DFT results

When crystalline TiAlN₂ deposited on a-ZrO₂, with 2 interfacial O atoms per nm² is calculated with r²SCAN (remark: a learned potential made the glass; this method failed its lab check), the EWF is 3.709 eV.

When Mo₂N (100) deposited on BaF₂ (111) is calculated with r²SCAN+rVV10 with HSE06 band edges (remark: this method failed a lab check: a barrier's change between two metals on one substrate), the barrier height ΦBn is 2.33 eV and the barrier height ΦBp is 6.51 eV.

We ran r²SCAN on Ir₃Cd deposited on a-Al₂O₃ (remark: a learned potential made the glass; this method failed a lab check: effective work function on HfO₂) and found that its EWF is 4.356 eV.

When Sb₂S₃ (100) deposited on CaMg₂Sb₂ (0001) is calculated with r²SCAN+rVV10, the work of interfacial separation is 0.51 J/m², the shortest nearest-neighbor distance across the interface is 2.49 Å and the interface dipole Δ is 0.46 eV.